With r²SCAN, we obtain for ScIr2Ga4 (space group R-3m) a resistivity × MFP, worst axis of 21.3 ×10⁻¹⁶ Ω m².
Calculations on Pt2TiAl (space group C2/m) with r²SCAN yield a resistivity × MFP, worst axis of 56.1 ×10⁻¹⁶ Ω m².
With r²SCAN, we obtain for Ba4Pd3Ga (space group Pmm2) a resistivity × MFP, worst axis of 67.4 ×10⁻¹⁶ Ω m².
With r²SCAN+rVV10, we obtain for Ba₂InBiAs (space group #11) a resistivity × MFP, worst axis of 288 ×10⁻¹⁶ Ω m² and a spin polarization of the current of -15 %.
With r²SCAN, we obtain for Sc4Zr3TaN8 (space group R-3m) a resistivity × MFP, worst axis of 14.8 ×10⁻¹⁶ Ω m².
With r²SCAN, we obtain for SrTiPd₂ (space group #123) a resistivity × MFP, worst axis of 22.3 ×10⁻¹⁶ Ω m².
With r²SCAN, we obtain for BaRhZnGa2 (space group P4/mmm) a resistivity × MFP, worst axis of 24.9 ×10⁻¹⁶ Ω m².
With r²SCAN, we obtain for Sc₃Mn₇B₂ (space group #166) a resistivity × MFP, worst axis of 51.7 ×10⁻¹⁶ Ω m².